Within r²SCAN ΔSCF on r²SCAN+rVV10 geometries, a C atom (bonded to 3 H and Al, and to Hf of the surface) of intact adsorbed AlMe3 on bare monoclinic-phase HfO₂ (001) substrate (adsorbate coverage of 0.95 per nm²) (remark: its lab check passed, but had no case like this; the surface is metastable, as it has a lower form; at best metastable, as a reacted form is lower) is found to have a binding energy Eb of the carbon 1s level with respect to the vacuum level of the surface without adsorbates (calibrated to one measured line) of 289.18 eV.
Within HSE06 ΔSCF on r²SCAN+rVV10 geometries, a C atom (in a molecule with no bond to the surface; bonded to O and Ru; one of 3 alike) of intact adsorbed tricarbonyl(1,3-cyclohexadiene)ruthenium on hydroxylated alpha-phase Al₂O₃ (0001) with 15.3 × 10¹⁴ bridging OH groups per cm² (adsorbate coverage of 0.73 per nm²) (remark: its lab check passed, but had no case like this; less sure, as electrons probably drifted into a level that the hole pulls down) is found to have a binding energy Eb of the carbon 1s level with respect to the vacuum level of the surface without adsorbates (calibrated to one measured line) of 292.57 eV.